compound; space group; functional; result
Ni2Cu2AuZn2 intermetallic; C2/m; r²SCAN; "absorptive part of the interband relative permittivity at 3 eV 9.5; absorptive part of the interband relative permittivity at 5 eV 6.5"
iron rhodium oxide FeRh2O6; P-31m; r2SCAN+U; "fractional change in magnetic moment per fractional change in volume 0.42; hydrostatic bulk modulus 185 GPa"
Y8Ru3Au2 intermetallic; Cmmm; r²SCAN; Fermi-level density of states g(EF) in the presence of SOC 0.64 per eV per atom
Y4C2F; Imma; r²SCAN; "unscreened Drude ħω_p 2.86 eV; lowest of the three principal unscreened plasma energies 2.56 eV; lowest plasmon frequency 12.63 eV; solar absorptance αs (opaque) 66 %; visible light transmittance of a 10 nm film 52 %; hyperbolic bandwidth 0.00 eV"